Calculated properties

At the EAM (force field) level, TiWCoAl5 (P4/mmm) shows a cell volume per atom of 16 Å3/atom.
At the PBE level, AlN (+1% biaxial strain in the (10-10) plane, other dimensions held) shows a theoretical minimum vertical band gap of 3.907 eV. Measurements on unstrained AlN (wurtzite, P63mc) find a band gap of 6.2 eV (300 K, direct).
According to PBEsol, HfTiN2 (R3m) has a theoretical band gap E_g of 0.0 eV.
According to LDA, Ag (R3̄m, #166) (+3% uniaxial strain along [1-100]) has a theoretical band gap E_g of 0.0 eV. Experimentally, unstrained Ag (phase not stated) has a band gap of 0 eV (a metal, no gap).
At the PBE+D3 level, Cu2InGaO4 (P-3m1) (remark: doubtful) shows a m_h* (harmonic average over directions) of 3.140 m_e.
At the GFN1-xTB (tight binding) level, Ga₃AlO₆ (Cm, #8) (+0.5% biaxial strain in the (100) plane) shows a cell volume per atom of 11 Å3/atom.
According to PBE, a freestanding sheet of VWS₂Se₂ has a near-Fermi-level density of states (DOS, window half-width ≈ 0.2 eV) of 0.575 states/eV per atom.
At the PBE+D3(BJ) level, alpha-HgI2 (P42/nmc) (+2.4% biaxial strain in the (001) plane, other dimensions held) (remark: without LO-TO splitting) shows an ω_max(Γ) of 124 cm⁻¹. Experimentally, unstrained HgI2 (red, P42/nmc) has a highest zone-centre phonon of 144 cm⁻¹ (single crystal, B1g mode; some weaker modes not observed, Raman).
At the PBEsol level, CdZnS₂ (P3m1, #156) shows a lowest Γ-point phonon frequency excluding acoustic modes (imaginary reported as negative) of 52.05 cm⁻¹.
According to PET-OMAD-S+D3(BJ) (machine-learned potential), BaHI (P4/nmm, #129) (+1.12% shear strain between [100] and [001]) has an E(ε) − E(0) of 0.203 meV atom⁻¹ and a shear stress τ of 0.225 GPa.
According to PBE, Ag2Tl2AsCl (Pmn21) has a cell volume per atom of 29 Å3/atom.
According to PBE+U, MnGaAlO₄ (Imma, #74) has a total magnetic moment per atom of 0.0 μ_B/atom.
At the AM05 level, HfZr₂N₃ (C2/m, #12) (+6.75% shear strain between [100] and [010]) shows a near-Fermi-level density of states (DOS, window half-width ≈ 0.4 eV) of 0.307 states/eV per atom.
According to HSE06@PBE, PbZn3Se2Te2 (Cm) (+1.2% biaxial strain in the (010) plane) has a theoretical minimum vertical band gap of 1.949 eV.
According to PBE, Ba2SrZr3O9 (Cmmm) has an effective mass of electrons of 0.47 m_e.
According to r2SCAN, Cs₅RbMn₂O₅ (Cm, #8) has a total magnetic moment per atom of 0.0 μ_B/atom.
According to PBEsol, a freestanding sheet of TeMoO₆ (remark: doubtful: the gap is so narrow that the bands may be crossed or inverted) has a theoretical minimum vertical band gap of 0.127 eV.
According to WC, Pd has a density of states at the Fermi energy of 2.625 states/eV per atom and a mean Fermi velocity ⟨v_F⟩ of 2.489 10⁵ m/s.
At the MACE-MPA-0 (machine-learned potential) level, ScMn2Sb2 (P-3m1) (+1.2% biaxial strain in the (0001) plane) shows a cell volume per atom of 22 Å3/atom.
At the PBEsol level, Bi2RuFeO6 (R3) (-1.6% uniaxial strain along [0001]) (remark: doubtful) shows an E(ε) − E(0) of 0.693 meV atom⁻¹ and a uniaxial stress (tension positive) of -0.988 GPa.
According to PBE, CuCrS₂ (R3m, #160) has a length of lattice vector a of 3.525 Å, a cell parameter along the c axis of 18.38 Å, a calculated density of 4.525 g cm⁻³ and a mean NN distance of 2.296 Å. Measurements on it find a = 3.492, c = 18.87 Å.
According to PBE, Cs₂Pt₃S₂Se₂ (Fmm2, #42) has a cell volume per atom of 31 Å3/atom.
According to PBEsol, Ni₃Ga₄ (C2/m, #12) has a near-Fermi-level density of states (DOS, window half-width ≈ 0.2 eV) of 0.460 states/eV per atom.
At the PET-MAD-S 1.6 (machine-learned potential) level, Sc₄C₃ (R3̄m, #166) shows a Voigt–Reuss–Hill shear modulus of 55.79 GPa, a Hill-averaged Young's modulus of 143.9 GPa, a C11 of 177.1 GPa, a C12 of 87.49 GPa, a C13 of 76.20 GPa and a C33 of 194.1 GPa.